DFT results

Crystal & Space group & Case & Theory & Remark & Result \\
\hline
orthorhombic Pt$_{6}$Cu$_{5}$Sb (001) surface & Immm, orthorhombic & 11.9-Å-thick slab & HSE06 & - & workfunction 5.04 eV \\
monoclinic Sr$_{2}$Pd$_{2}$Zn$_{3}$ & C2/m, monoclinic & - & r²SCAN & - & smallest interatomic separation 2.576 Å \\
Nb2Te3 & P21/m & (010) surface, 8.9 Å film & GGA-PBEsol & - & density of states within about 0.2 eV of the Fermi energy 0.563 states/eV per atom \\
orthorhombic Ni$_{2}$GaGe$_{2}$ & Pmmn, orthorhombic & - & SevenNet-0 (machine-learned potential) & - & ΔE$_{f}$ -0.25 eV/atom \\
tetragonal Rh$_{4}$CuZnGa$_{2}$ & P4/mmm, tetragonal & - & r²SCAN+D3(BJ)-ATM & doubtful: the average over energy may be far from the value at the Fermi level itself, and can even change the other way & density of states within about 0.4 eV of the Fermi energy 0.583 states/eV per atom \\
InB4Sb5 & Imm2 & (100) surface, 5.6 Å film & GGA-PBEsol & - & density of states within about 0.2 eV of the Fermi energy 0.192 states/eV per atom \\
trigonal Ca$_{3}$Mg$_{2}$Au$_{3}$ & P$\bar{3}$1m, trigonal & neutral calcium vacancy, pure-element reservoirs, 48-atom supercell & HSE06 & doubtful: it includes the strain energy of another functional's geometry & formation enthalpy 1.91 eV \\
monoclinic Ti$_{3}$Se$_{4}$ & C2/m, monoclinic & - & GGA-PBEsol & - & mean atomic volume 18.7 Å3/atom \\
monoclinic Sc$_{6}$PAs$_{5}$ & C2/m, monoclinic & - & PET-OMat-S (machine-learned potential) & - & bulk modulus B$_{0}$ 84 GPa \\
orthorhombic Ti$_{3}$TaGe$_{2}$Si$_{6}$ & C222, orthorhombic & neutral tantalum on the titanium site (next to 4 Ge and 6 Si), supercell of 48 atoms & r²SCAN+D3(BJ)-ATM+SOC & - & density of states within about 0.4 eV of the Fermi energy 0.260 states/eV per atom \\
NiAs-type PtSn & P63/mmc & Cu substituting for Sn, 1 in 16 & r²SCAN & - & energy of substitution 1.36 eV \\
tetragonal SrMg$_{2}$Rh$_{2}$ & P4/mbm, tetragonal & neutral strontium vacancy, pure-element reservoirs, 30-atom supercell & LDA & doubtful: it includes the strain energy of another functional's geometry & formation enthalpy 1.75 eV \\